{"formula": "K2S3 (potassium trisulfide)", "sg": "Cmc21, orthorhombic", "case": "+1.6% uniaxial strain along [100]", "xc": "PBEsol", "longest distance from K to its first shell of neighbours [Å]": 3.574, "mean transverse strain [%]": -0.459}
{"formula": "TaPt2S3Se3", "sg": "P3m1, trigonal", "xc": "optB88-vdW", "remark": "doubtful: it includes the strain energy of another functional's geometry", "energy of formation [eV/atom]": -0.60}